Pt1 Ta1 Ti2 [No. 131]
functional: r2SCAN
bulk modulus K: 192 GPa

YNi4Al8 [I4/mmm]
functional: r2SCAN
interband ε2 at 0.5 eV: 59
interband ε2 at 0.75 eV: 45
interband ε2 at 1 eV: 38
interband ε2 at 1.25 eV: 32
interband ε2 at 1.5 eV: 22
interband ε2 at 2 eV: 16

As2 La1 Rh2 [No. 129]
functional: r2SCAN
ΔHf: -1.1 eV per atom

H6 N1 O6 P2 V1 [No. 36]
functional: r2SCAN+U+rVV10
mean Bader basin volume V_Bader of N: 14.2 Å^3
mean Bader basin volume V_Bader of H: 4.6 Å^3
mean Bader basin volume V_Bader of V: 7.9 Å^3
mean Bader basin volume V_Bader of P: 3.6 Å^3
mean Bader basin volume V_Bader of O: 15.4 Å^3

Cs1 Sb1 Sn1 [No. 186]
functional: r2SCAN+rVV10
dNN(Sn–Sb): 2.92 Å
dNN(Cs–Sb): 3.77 Å

La3 Pt7 Rh2 [No. 166]
functional: r2SCAN
C11: 262 GPa
C12: 140 GPa
C13: 114 GPa
C33: 267 GPa
C44: 45.4 GPa
C14: 15.5 GPa

La1 Pr1 S4 Tl2 [No. 10]
functional: r2SCAN+rVV10 shifted to the HSE06 gap
remark: 4f levels left out
calculated absorption onset energy minus bandgap: 0.78 eV
direct-transition absorption onset at α = 10 × 10⁴ cm⁻¹: 3.82 eV
α_dir(589 nm): 0.00 per μm
theoretical maximum power conversion efficiency of a 0.5 μm thick solar cell from direct absorption: 2.7 %

Ag1 Au1 Mg2 [No. 123]
functional: r2SCAN
calculated band gap including spin-orbit coupling: 0.00 eV

F6 Li2 Mg1 Pd1 [No. 1]
functional: r2SCAN
dNN(Li–F): 1.82 Å
dNN(Mg–F): 1.93 Å
dNN(Pd–F): 1.97 Å

Ca1 Ir1 O6 Y2 [No. 14]
functional: r2SCAN
bulk modulus K: 148 GPa

KBaY(BO3)2 [R3m]
functional: r2SCAN shifted to the HSE06 gap
direct-transition absorption onset at α = 1 × 10⁴ cm⁻¹: 6.90 eV
calculated absorption onset energy minus bandgap: 1.11 eV
direct-transition absorption onset at α = 10 × 10⁴ cm⁻¹: 7.40 eV
α_dir(589 nm): 0.00 per μm
theoretical maximum power conversion efficiency of a 0.5 μm thick solar cell from direct absorption: 0.0 %

Ca2C3 [Fdd2]
functional: HSE06
calculated direct gap Eg^dir: 1.86 eV
calculated band gap including spin-orbit coupling: 1.79 eV

Rh4 Zn3 Zr2 [No. 12]
functional: r2SCAN
small-sphere absorption in water over the 400–700 nm range: 13 μm²/μm³
small-sphere absorption in water over the 700–1350 nm range: 5.0 μm²/μm³

Y4ScSe5 [I4/m]
functional: r2SCAN
perceptual lightness L*: 79
CIE a*: 2
CIE b*: 48
CIELAB chroma C*: 48

Au1 N1 Y3 [No. 221]
functional: r2SCAN
total spin mag. moment incl. SO coupling: 0.71 μB per formula unit

Li6 O7 Ti2 [No. 2]
functional: r2SCAN
effective hole mass along a direction tilted 4° from the c axis: 1.3 m0
hole mass mh at 15 degrees from [110]: 2.8 m0
hole mass mh at 17 degrees from [1−10]: 4.6 m0